Calculated properties

Task: estimate the r2SCAN with HSE06 band edges result for a Rb vacancy defect (VRb) in RbPt2S3 in R-3m (remark: further charges may be stable).
Answer: unpaired-spin count for q = 0 1 and unpaired-spin count for q = -1 0.00

Q: What does r2SCAN give for the (121) facet of GdScS3 in Pnma (S-terminated, with 2 S beneath)?
A: The position of filled surface states above the valence band edge is 0.19 eV and the direction-averaged surface stress (tensile positive) is 1.2 N/m.

Q: What does r2SCAN give for the (100) facet of YCo2AsN in Cmcm (YCo2AsN-terminated, with YCo2AsN beneath)?
A: The site-projected magnetic moment of the outermost Co atoms is 1.37 μ_B.

Q: What does HSE06 give for a disordered solid solution of AgAlS0.75Te1.25 in I-42d?
A: The calculated band-gap energy is 1.9 eV.

Task: estimate the HSE06 result for Ni migration by the interstitial mechanism in HfO2 in Pca21 (polar orthorhombic, charge 0).
Answer: migration energy (E_m) parallel to [0 0 1] 0.93 eV

Task: estimate the r2SCAN result for the (10-11) facet of CaGa2As2 in R-3m (Ga-terminated, with As beneath).
Answer: energy separation of unfilled surface states below the conduction-band bottom 0.25 eV and direction-averaged surface stress (tensile positive) 1.7 N/m

Q: What does r2SCAN with HSE06 band edges give for interstitial Ga (Ga_i) in α-Ga4GeO8 (in the growth limit that most favours this defect) (remark: further charges may be stable)?
A: The defect formation energy E^f for a mid-gap Fermi level is 0.45 eV.

Q: What does r2SCAN with HSE06 band edges give for N replacing Se (NSe) in Ag2BeGeSe4 in I-4?
A: The acceptor ionization energy (0/-) is 0.06 eV and the transition level ε(0/-) measured down from the CBM is 1.64 eV.

Q: What does r2SCAN give for the (001) facet of CaRh2Sn2 in P4/nmm (terminated by half a plane of Ca, with Sn beneath)?
A: The WF is 3.1 eV.

Q: What does r2SCAN with HSE06 band edges give for Ge on the S site (GeS) in Ag2GeS3 in Cmc2_1 (position 4a, x/a = 0, y/b = 0.36, z/c = 0.83)?
A: The E_ZPL (hole capture, initial charge -1) is 1.19 eV, the reorganization energy for hole capture by the q = -1 defect is 0.13 eV, the emission peak energy for radiative hole capture in charge state -1 is 1.05 eV and the emission FWHM at 300 K for hole capture in charge state -1 is 0.20 eV.

Task: estimate the r2SCAN result for a dilute La solute in L12 Cu3Ag in Pm-3m (remark: it replaces Ag).
Answer: enthalpy of dissolution per solute atom at saturation 2.27 eV and relaxation volume ΔV_rel 16.7 Å³ per solute atom

Q: What does r2SCAN+rVV10 with HSE06 band edges give for a Ga vacancy defect (VGa) in Ca5Ga2Sb6 in Pbam (in the growth limit that most favours this defect)?
A: The defect formation energy E^f for a mid-gap Fermi level is 0.84 eV.

Q: What does r2SCAN with HSE06 band edges give for Nb on Si's site in BeSiAsP in I212121 (in the growth that favours it most)?
A: The defect formation energy E^f for a mid-gap Fermi level is 2.58 eV.

Q: What does r2SCAN give for Mg on Hf's site next to Sr on Hf's site in HfZrO4 in Pc (an ordered alloy) (remark: the host may rearrange around Mg_Hf–Sr_Hf(+1))?
A: The transition level ε(+/0) measured from the VBM is 0.10 eV.

Task: estimate the DD-RSH-CAM result for an O vacancy defect (VO) in YOF in P2_1/c (remark: further charges may be stable).
Answer: transition level ε(-/2-) measured from the VBM 7.89 eV and transition level ε(-/2-) measured down from the CBM 0.72 eV

Task: estimate the r2SCAN result for an O vacancy defect next to La replacing Zr (VO–LaZr) in ZrSiO4 in I4_1/amd.
Answer: metastable transition level ε(+/0) measured from the VBM 2.97 eV and metastable acceptor ionization energy (0/-) 2.65 eV

Task: estimate the r2SCAN result for a neutral Hf vacancy in Hf3NbO in Pm-3m (Hf-rich).
Answer: energy of formation 1.9 eV

Task: estimate the r2SCAN+rVV10 result for the (100) surface of SrBi2Ta2O9 in Cmc21 (ending in O over Bi).
Answer: outward displacement of the outermost O atoms relative to the slab centre -0.20 Å

Q: What does r2SCAN with HSE06 band edges give for a N vacancy defect (VN) in pyrite-type GeN2?
A: The unpaired-spin count for q = -1 is 0.00, the unpaired-spin count for q = -2 is 1 and the unpaired-spin count for q = -3 is 0.00.

Task: estimate the r2SCAN result for the (102) facet of HoBi2O4Cl in P4/mmm (O-terminated, with O and Bi beneath) (remark: 4f levels left out).
Answer: direction-averaged surface stress (tensile positive) 1.1 N/m

Q: What does r2SCAN+rVV10 give for NbS3 in P2_1/m?
A: The interlayer spacing in the crystal is 8.85 Å and the closest interlayer contact distance is 3.64 Å.

Task: estimate the r2SCAN with HSE06 band edges result for Al on the Ca site (AlCa) in Ca3Al2O6 in I4/mmm (position 2a, x/a = 0, y/b = 0, z/c = 0).
Answer: transition level ε(+/0) measured from the VBM 3.70 eV and donor ionization energy (+/0) 0.50 eV

Task: estimate the HSE06 result for interstitial H (H_i) in PoO2 in Fm-3m.
Answer: transition level ε(+/-) measured from the VBM 2.32 eV and transition level ε(+/-) measured down from the CBM 0.26 eV

Q: What does r2SCAN+U give for the (001) facet of AgCrF4 in P2_1/c (F-terminated, with F and AgCr beneath)?
A: The energy separation of unfilled surface states below the conduction-band bottom is 0.20 eV and the direction-averaged surface stress (tensile positive) is 0.6 N/m.